compound & symmetry & case & theory & remark & result \\
\hline
TiNb7N12 & Pm & - & r²SCAN & - & bulk modulus 322 GPa \\
CuTa2O6 & P42/mnm & (110) surface & r²SCAN+U+rVV10 & - & ionization potential 6.89 eV \\
Ni3 Si1 Zn2 & P4/mmm, No. 123 & - & r²SCAN & - & volume 11.4 Å³ per atom \\
C5 Hf2 Sc4 & P2/m, No. 10 & - & r²SCAN & - & density 6.43 g/cm³; cohesive energy 6.81 eV/atom; states at Fermi level 0.348 per eV per atom \\
F3 Mg1 Tl1 & Pm-3m, No. 221 & - & DD-RSH-CAM & - & computed band gap by DD-RSH-CAM 6.59 eV \\
As8 Hf4 O27 & P1, No. 1 & - & r²SCAN & - & density 4.65 g/cm³; energy above competing phases 60 meV/atom; cohesive energy 5.24 eV/atom \\
Br1 Se1 Ta1 & Pmn21, No. 31 & - & vdW-DF-cx & - & exfoliation energy 19.0 meV/Å² \\
Ru6 Ta1 V3 & P21/m, No. 11 & - & r²SCAN & - & density 11.21 g/cm³; energy above competing phases 43 meV/atom; cohesive energy 6.27 eV/atom; states at Fermi level 0.54 per eV per atom \\
Al3 Cr1 O6 & R3, No. 146 & - & r²SCAN & - & volume 8.8 Å³ per atom \\
Y2Ni17 & P63/mmc & - & r²SCAN & - & shear modulus 85 GPa; Young's modulus 219 GPa \\
N8 Ti7 & P-43m, No. 215 & - & GGA-PBEsol & - & bulk modulus 256 GPa \\
Ba4 C7 & I-42d, No. 122 & - & HSE06 & - & computed band gap 1.48 eV \\
Bi4InTe7 & P-3m1 & - & RPBE & on (0001) & double layer's capacitance in RPBE 10.8 μF/cm²; potential of zero charge in RPBE -0.15 V \\
Ag1 Ba2 O3 & Cmcm, No. 63 & - & r²SCAN & - & density 6.53 g/cm³; energy above competing phases -46 meV/atom; cohesive energy 4.62 eV/atom \\
V3RuPd4 & Pmmm & - & r²SCAN & - & largest atomic moment 1.66 μB; magnetisation 0.00 T; size of the spin polarisation at Fermi level 0.00 %; lead of parallel spins over the best other order -47 meV per magnetic atom \\
C3 Ga2 N6(01-12) surface & R-3c, No. 167 & - & r²SCAN & - & surface energy 0.41 J/m² \\
Zr5CN4 & Cmcm & - & r²SCAN & - & net magnetic moment 0.00 μB per atom \\
Be2 H6 Ru1 & R-3, No. 148 & - & r²SCANh & - & volume 7.7 Å³ per atom \\
Ca1 Ni3 O6 & P63/m, No. 176 & - & r²SCAN+U & - & largest atomic moment 1.67 μB; magnetisation 0.00 T; lead of parallel spins over the best other order -4 meV per magnetic atom \\
ScHf5N4 & C2/m & (11-2) surface & r²SCAN & - & surface energy 1.68 J/m² \\
F31 Ge16 H1 & P1, No. 1 & - & HISS & - & computed band gap by HISS 4.98 eV \\
Ac2 Al9 & I4/mmm, No. 139 & - & r²SCAN & - & bulk modulus 69 GPa \\
C4 Hf2 Nb1 Ta1 & I-4m2, No. 119 & - & r²SCAN & - & formation energy -0.90 eV per atom \\
Ba1 Mg2 N2 & P-3m1, No. 164 & - & HSE06 & - & computed least direct gap 2.29 eV; computed band gap with spin-orbit coupling 1.93 eV \\